Simulation summary

With r²SCAN+rVV10, we obtain for Si2H6(ads) on clean Pt(111) (coverage 0.94 per nm², reacted: split into 2 × SiH (on Pt) and 4 × H (on Pt), 4 Si-H and 1 Si-Si bonds opened) a nonlocal dispersion term of the adsorption energy of -0.54 eV.

Calculations on an In atom (bonded to 5 O at 2.07 to 2.23 Å) in amorphous InGaO_x (In/Ga = 3/1) (non-defective cell, melt-quench realization 4) with LAK on r²SCAN geometries (remark: such values missed their lab check, which had only other elements; a learned potential made the glass) yield a quadrupole coupling C_Q of ¹¹⁵In of 132 MHz.